DFT results

Calculations on a (112)-oriented HfTaAl₆ surface in P4/mmm, #123 with r²SCAN yield an E_surf of 1.74 J/m². Calculations on HoThCo₄ in Pmmm, #47 with r²SCAN yield a ΔH_f of -0.12 eV/atom. With r²SCAN, we obtain for Ga₂Si₂O₇ in C2/m, #12 a cell volume per atom of 10.4 Å3/atom. Calculations on CuMnCl₃ in Pnma, #62 with r²SCAN+U+rVV10 yield a ΔH_f of -1.16 eV/atom. Calculations on Na₂Sn₂Se₃ in I2₁3, #199 with r²SCAN+rVV10 yield a cell volume per atom of 26.4 Å3/atom. With HSE06 with spin-orbit coupling where it matters, averaged at 300 K, over all directions, we obtain for Cd₂Ge₂As₃P in C2, #5 a direction-averaged hole mass from HSE06 of 0.23 mₑ. Calculations on Zn₂₄Ga₂₄PO₂₄N₂₃ in Cm, #8 with a learned potential, harmonic, on a structure that the potential relaxed and DFT didn't yield a lowest Γ-point optical phonon frequency from a machine-learned potential (negative if imaginary) of 87 cm⁻¹, an ω_max(Γ) (MLIP, no LO-TO splitting) of 750 cm⁻¹, a lowest phonon frequency at cell-doubling wavevectors from a machine-learning potential (negative if imaginary) of 73 cm⁻¹, a MLIP minimum phonon frequency ω_min (negative if imaginary, otherwise 0) of 0 cm⁻¹, a highest phonon frequency from a machine-learned interatomic potential of 777 cm⁻¹ and an average vibrational frequency calculated with a machine-learned force field of 369 cm⁻¹. With r²SCAN, we obtain for Th₂Au₂In in P4/mbm, #127 a ΔH_f of -0.72 eV/atom. Calculations on CdSc2Se4 in Fd-3m with derived from HSE06, and from the study of doping limits (r²SCAN+rVV10, against HSE06's band edges) yield a width of the Fermi-level window between the doping limits of 2.08 eV. Calculations on the (100) surface of BiIn4Te3 in I4/mmm with PET-MAD, on structures that it relaxed and DFT didn't (remark: on (100), O next to In, H to Te) yield an activation energy for dissociative chemisorption of H₂O(g) (ML potential energies and geometries) of 0.88 eV, an activation energy for H₂O* dissociation (ML potential energies and geometries) of 1.34 eV, an E_TS for H₂O dissociation (relaxed and evaluated with an ML potential) of 0.883 eV and an E_ads(dissociated H₂O, adjacent fragments, MLIP//MLIP) of 0.44 eV. Calculations on FeGa₂Al₆ in I4/mmm, #139 with r²SCAN, from the Fermi surface yield an average unscreened plasma frequency of 6.21 eV. With r²SCAN+U, we obtain for NiSb2O4 in P42/mbc a formation energy of a surface O vacancy of 3.62 eV. With r²SCAN, we obtain for Zr₃O in P6₃22, #182 a bulk modulus B_0 of 141 GPa. Calculations on a (010)-oriented Ag₂HgGeSeS₃ surface in Cm, #8 with the study of adsorption in HSE06 (starting from r²SCAN's structures) yield an adsorption energy E_ads of CO calculated with the HSE06 hybrid functional of -0.25 eV. Calculations on a (0001)-oriented MnZn₁₅ surface in P6̄m2, #187 with r²SCAN (remark: on the first side of (0001), next to Zn) yield an E_a(H₂O* dissociation, r2SCAN) of 1.25 eV, a r2SCAN H₂O(g) dissociative chemisorption barrier of 1.05 eV, a DFT-r2SCAN energy of side-by-side H₂O dissociation products of 0.08 eV and a transition-state (TS) energy for H₂O splitting at the r2SCAN level of 1.05 eV. Calculations on Mg₃MoO₆ in R3, #146 with r²SCAN+rVV10 yield a D_calc of 4.25 g/cm3, an energy above the convex hull of competing phases of 30 meV atom⁻¹ and a cohesive energy of the solid of 5.54 eV/atom. With RPBE, we obtain for a (114)-oriented Y₃TaPt₁₂ surface in P4/mmm, #123 a RPBE-calculated oxygen adsorption energy ΔE_O* of -0.48 eV, a RPBE-calculated carbon adsorption energy ΔE_C* of 1.04 eV and a RPBE adsorption energy difference E_ads(C) − E_ads(O) of 1.525 eV. Calculations on a (010)-oriented KAg₂₃S₈F₈ surface in P1, #1 with r²SCAN yield an E_surf of 0.34 J/m². With rev-vdW-DF2, we obtain for 2H-NbS2 in P63/mmc a cell volume per atom of 19.5 Å3/atom. Calculations on hydrogen in an interstitial position in MnP-type palladium monogermanide with r²SCAN yield an E_bind (single H interstitial) of -1.11 eV, a ΔV on adding one H atom of 5.4 Å^3 and a Δμ_tot of the cell upon incorporation of a single H atom of 0.00 Bohr magnetons. With r²SCAN, we obtain for Er₂Fe₃Si₅ in P4/mnc, #128 a ΔH_f of -0.57 eV/atom. With HSE06, we obtain for BiSnO2Cl in Cmcm a calculated energy band gap of 1.93 eV. With PBEsol, we obtain for orthorhombic perovskite strontium plumbate a net magnetization of 0.00 μB per atom. With r²SCAN+rVV10, we obtain for interstitial Ag in Cd4SeS3 in Pmn21 a ΔV on adding one Ag atom of 17.2 Å^3 and a Δμ_tot of the cell upon incorporation of a single Ag atom of 0.00 Bohr magnetons.